We ran DFT (PBEsol) on Sn₃Si₂ (R3m, no. 160) and found that its lowest optical phonon frequency at Γ (imaginary shown as negative) is 29.86 cm⁻¹.
We ran DFT (PBE) on Nb₂VCN₂ (P3̄m1, no. 164) and found that its orientationally averaged ρλ figure of merit is 6.993 10⁻¹⁶ Ω m², its in-plane ρ_0 × λ (⊥ c) is 6.696 10⁻¹⁶ Ω m² and its out-of-plane (c-axis) ρλ product is 7.672 10⁻¹⁶ Ω m².
We ran DFT (PBEsol) on W₂Mo₃ (R3̄m, no. 166) (at 5 GPa) and found that its V/N is 16 Å3/atom.
As measured, Ta2O5 (phase not stated) has a formation enthalpy of -2090.9 kJ/mol (298 K). We ran DFT (PBE) on Ta2O5 (Pmm2) and found that its formation energy from the elements is -2.8 eV atom⁻¹.
We ran DFT (PBE) on AgCuCl2 (P4/mmm) and found that its unit-cell parameter a is 3.824 angstrom, its lattice parameter c is 5.397 angstrom, its ρ is 5.099 g/cm^3 and its mean nearest-neighbor separation is 2.698 angstrom.
When Al₄MgZnO₈ (F4̄3m, no. 216) ((111) biaxial strain, ε = -2%) is calculated with DFT (PBE) (remark: doubtful), the hole conductivity effective mass (directional harmonic mean) is 1.068 m_e.
We ran DFT (PBE) on SrPbNi₄O₆ (Cmmm, no. 65) and found that its formation energy from the elements is -1.1 eV atom⁻¹.
We ran r2SCAN+D3(BJ) on Mo₃ReS₈ (P6̄m2, no. 187) ((0001) biaxial strain, ε = -3.6%) and found that its V/N is 17 Å3/atom.